Computed values

crystal, symmetry, functional, electronic DOS in a window of about ±0.2 eV centered on the Fermi energy [states/eV per atom]
Y₃Pt₂Zn, #123, HISS, 0.476